Computed values

Formula  Space group  System  Theory  Remark  Lowest stable defect charge state [e]
rhombohedral moly disulfide  -  Sc substitutional on Mo  r2SCAN+rVV10 with HSE06 band edges  a charge may not be stable; this method missed its lab check  -3
monoclinic Al7InN8  Cm, #8  Sr substitutional on In, an ordered alloy  HSE06  a further charge may be stable; not checked against measurements  -1
Zn4SeS3  P-43m  Er on Zn's site, an ordered alloy  r2SCAN with HSE06 band edges  a charge may not be stable; a further charge may be stable; this method missed its lab check  -1
CaF2  Fm-3m  interstitial Cr  DD-RSH-CAM  a lower state may be missing; a further charge may be stable; this method missed its lab check  -4
rhombohedral Pb2ZrTiO6 (lead zirconate titanate 50/50)  R3m, #160  Li substitutional on Zr  DD-RSH-CAM  a further charge may be stable  -3
zircon-type ZrSiO4  -  Be substitutional on Zr  HSE06  -  -2
tetragonal Al2SbAs  P-4m2, #115  Ca substitutional on Al, an ordered alloy  HSE06  a lower state may be missing; a further charge may be stable; not checked against measurements  -1
Ge4SeS3  P-1  W on Ge's site, an ordered alloy, on the 2i site with 3 S neighbours at a mean 2.44 Å  DD-RSH-CAM  a charge may not be stable  -2
cubic zinc telluride  -  Pd substitutional on Zn  HSE06  -  -2
hexagonal cadmium(II) selenide  -  Pb substitutional on Cd  HSE06  a further charge may be stable  0.00
tetragonal AlInP2  P-4m2, #115  Re substitutional on Al  HSE06  -  -1
orthorhombic GeAsSe  Pnna, #52  interstitial B atom  DD-RSH-CAM  a lower state may be missing; a further charge may be stable; this method missed its lab check  -3